First-principles data

- Bi<sub>3</sub>Al<sub>5</sub>O<sub>12</sub> (Ia-3d), Cr<sub>Al</sub>, on the 24d position, fractional coordinates 0.38, 0, 0.25: r²SCAN with HSE06 band edges (remark: further charges may be stable) ε(3+/2+) − E<sub>v</sub> 0.88 eV, E<sub>c</sub> − ε(3+/2+) 3.48 eV, ε(2+/1+) − E<sub>v</sub> 1.19 eV, E<sub>c</sub> − ε(2+/1+) 3.17 eV, ε(1+/0) − E<sub>v</sub> 2.53 eV, E<sub>c</sub> − ε(1+/0) 1.83 eV
- corundum (aluminum oxide), Hf<sub>Al</sub>-H<sub>i</sub> complex: PBE0 ε(2+/0) − E<sub>v</sub> 4.67 eV, ε(0/1−) − E<sub>v</sub> 7.93 eV, ε(1−/2−) − E<sub>v</sub> 8.32 eV
- K-phase YSiO<sub>2</sub>N (C2/c), P<sub>Si</sub>, site (0.08, 0.17, 0.63), multiplicity 8, Wyckoff letter f: r²SCAN with HSE06 band edges (remark: further charges may be stable; By its imaginary polar vibration the perfect crystal would distort at 0 K, and these numbers are for the undistorted form) ε(1+/1−) − E<sub>v</sub> 4.40 eV, E<sub>c</sub> − ε(1+/1−) 1.37 eV
- rutile tin dioxide, Al<sub>Sn</sub>-In<sub>Sn</sub> complex: PBE0 (remark: Al_Sn–In_Sn(+2) can rearrange into a lower defect; the host may rearrange around Al_Sn–In_Sn(+2); the host may rearrange around Al_Sn–In_Sn(+1)) ε(2+/1+) − E<sub>v</sub> 0.42 eV
- Cu<sub>2</sub>Al<sub>2</sub>TeS<sub>3</sub> (C2), Mg<sub>Cu</sub>: r²SCAN with HSE06 band edges (remark: further charges may be stable) ε(1+/1−) − E<sub>v</sub> 2.25 eV, E<sub>c</sub> − ε(1+/1−) 0.13 eV
- CdIn<sub>4</sub>P<sub>4</sub>Se (R3m), O<sub>P</sub>, Wyckoff position 3a (0, 0, 0.05): r²SCAN+rVV10 with HSE06 band edges ε(1+/0) − E<sub>v</sub> 1.16 eV, E<sub>c</sub> − ε(1+/0) 0.09 eV
- ordered Ga<sub>0.75</sub>Al<sub>0.25</sub>P (I-42m), C<sub>P</sub>: r²SCAN with HSE06 band edges ε(0/1−) − E<sub>v</sub> 0.07 eV, E<sub>c</sub> − ε(0/1−) 2.22 eV
- ordered Cd<sub>0.25</sub>Zn<sub>0.75</sub>Se (Amm2), Gd<sub>Cd</sub>: hybrid DFT (HSE06) (remark: 4f levels left out) ε(1+/0) − E<sub>v</sub> 2.01 eV, E<sub>c</sub> − ε(1+/0) 0.02 eV